According to PET-OMAD-S (machine-learned potential), GaAl4Sb2N3 [C2, monoclinic] has a ΔHf of -0.50 eV per atom. According to PET-OMAD-S+D3(BJ) (machine-learned potential), Li4HgSb2 [R-3m] has a ΔHf of -0.40 eV per atom. According to WC, yttrium hafnium germanide (YHfGe) [P4/nmm, tetragonal] has a ΔHf of -0.72 eV per atom. According to rVV10, Sr4Te2Br3Cl [Cm] has a ΔHf of -2.20 eV per atom.